Calculated properties

According to harmonic transition-state theory on rev-vdW-DF2, the reaction ScCp3* + H* → ScCp2* + CpH* on Sc/Si-terminated ScSi(010) (axes c < a < b) (remark: this method missed its lab check on barriers; the barrier may be far too high, as the path may not begin at the reactant's lowest pose; only an estimate, as no saddle converged) has a log10 of the reverse rate constant in s⁻¹ at 300 °C, per site at unit coverages of 5.4.

At the r2SCAN meta-GGA level, F_i migration in vanadium disilicide [P6_222] (remark: not checked against measurements; reaching this path from the most stable site may cost more) shows a [001] migration barrier ΔE_mig without zero-point vibrational energy (ZPVE) of 0.55 eV and a ZPE-corrected diffusion barrier along [001] of 0.52 eV.

According to harmonic transition-state theory on r2SCAN+rVV10//rev-vdW-DF2, SiH2I2* → SiH2I* + I* on the Ni-terminated (100) surface of δ-Ni2Si (b < a < c setting) with 2.9 PF3/nm² preadsorbed (slab area 1.05 × 10⁻¹⁴ cm² per cell) (remark: the same calculation in rev-vdW-DF2 missed its lab check on clean surfaces' barriers; the layer rearranges into a higher form than its reference, and a lower one may exist; a pose with a barely broken bond is lower; an adsorbate has partly split; an adsorbed state may be short-lived; it may split as it lands) has a log10 of the rate constant of the forward reaction in s⁻¹ at 200 °C of 8.4, a log10 of the rate constant of the forward reaction in s⁻¹ at 300 °C of 9.1 and a log10 of the rate constant of the forward reaction in s⁻¹ at 400 °C of 9.6.

At the LAK on r2SCAN geometries level, a Zn atom (bonded to 5 O at 2.02 to 2.17 Å) in In-Ga-Zn oxide (amorphous, 5:1:3 metal atomic ratio) (no defects, quench #6) (remark: such values missed their lab check; a learned potential made the glass) shows a nuclear quadrupole coupling constant C_Q of ⁶⁷Zn of 15.4 MHz.